## O'3-sodium nickel dioxide (100) in No. 12, 7.5 Å film
PBEsol results
net magnetic moment μ: 0.25 μ_B/atom

## Zr4PtZn, (100) film, about 11 Å thick ({001} on the underlying tetragonal axes), with Ti for the outermost Zr
WC results
net magnetic moment μ: 0.15 μ_B/atom

## Ru3Co (001) in No. 12, 13.7 Å film
r2SCAN results
net magnetic moment μ: 0.49 μ_B/atom

## FeNi2 (001) in No. 10, 18.1 Å film
r2SCAN results
net magnetic moment μ: 1.43 μ_B/atom

## CoCuAl2 in P4/mmm
vdW-DF-cx results
net magnetic moment μ: 0.09 μ_B/atom

## CrFeBr6 in R3, sheet, 2 layers
LDA results
remark: not the ground state
net magnetic moment μ: 1.00 μ_B/atom

## TiRuO4 (100) in No. 65, 9.7 Å film
PBEsol results
net magnetic moment μ: 0.10 μ_B/atom

## Ba2TiVO6 in No. 123
PBE results
remark: doubtful: the smearing may have much effect on the result
net magnetic moment μ: 0.10 μ_B/atom

## CoCu2 (100) in No. 12, 12.2 Å film
PBE results
net magnetic moment μ: 0.49 μ_B/atom

## Co2AgCu in Cm, (010) surface, 3.9 Å film
vdW-DF-cx results
net magnetic moment μ: 0.89 μ_B/atom

## Be2MnCo (110) in No. 225, 3.7 Å film
PBEsol results
net magnetic moment μ: 1.02 μ_B/atom

## MgMnS2 in Cm, (010) surface, 3.6 Å film
PBE results
remark: not the ground state
net magnetic moment μ: 1.25 μ_B/atom

## Fe, (110) film, about 11 Å thick, with Ir for the outermost Fe
r2SCAN results
remark: doubtful
net magnetic moment μ: 2.12 μ_B/atom

## TiFe3Co2 (100) in No. 65, 4.0 Å film
AM05 results
remark: doubtful
net magnetic moment μ: 1.66 μ_B/atom

## MnCo (11-20) in No. 187, 4.9 Å film
r2SCAN results
net magnetic moment μ: 2.66 μ_B/atom

## B2 CoTi in Pm-3m
PBE results
net magnetic moment μ: 0.43 μ_B/atom

## FeNiB2 (010) in No. 26, 3.9 Å film
PBEsol results
net magnetic moment μ: 0.48 μ_B/atom

## lithium iron arsenide (LiFeAs) in No. 129
revPBE results
net magnetic moment μ: 0.15 μ_B/atom

## NiFe (100) in No. 12, 8.1 Å film
r2SCAN results
net magnetic moment μ: 1.77 μ_B/atom

## CoAg in No. 187
WC results
net magnetic moment μ: 0.85 μ_B/atom

## MnZnBr4 in P2/m, sheet, 2 layers
LDA (VWN) results
net magnetic moment μ: 0.83 μ_B/atom

## α-manganese monoarsenide in No. 194
PBE results
net magnetic moment μ: 1.40 μ_B/atom
experiment: saturation moment per atom = 1.7 μB (NiAs type, 0 K)

## TbAl4 in No. 74
r2SCAN results
net magnetic moment μ: 1.19 μ_B/atom

## VCo2Sn in No. 225
PBEsol results
net magnetic moment μ: 0.74 μ_B/atom
experiment: saturation moment per atom = 0.302 μB (L2_1 Heusler)

## LiCo3Fe3Si3Ge in No. 160
WC results
net magnetic moment μ: 0.53 μ_B/atom

## Cu2Sb-type MnAlGe in P4/nmm
LDA results
net magnetic moment μ: 0.65 μ_B/atom
experiment: saturation moment per atom = 0.567 μB (Cu2Sb type)

## FeCoNi (100) in No. 44, 5.0 Å film
PBE results
net magnetic moment μ: 1.79 μ_B/atom

## ScHfCo2 (110) in No. 225, 6.7 Å film
PBE results
net magnetic moment μ: 0.00 μ_B/atom

## cobalt monoaluminide (CoAl) in No. 166, (10-10) slab, 6.2 Å film
PBE results
net magnetic moment μ: 0.34 μ_B/atom

## V2Cl3Br3, sheet
WC results
net magnetic moment μ: 0.50 μ_B/atom

## elemental rhodium (Rh), (110) film, about 13 Å thick, with Ni for the outermost Rh
PBEsol results
net magnetic moment μ: 0.12 μ_B/atom

## LiMnAs (100) in No. 129, 7.6 Å film
r2SCAN results
remark: not the ground state
net magnetic moment μ: 1.15 μ_B/atom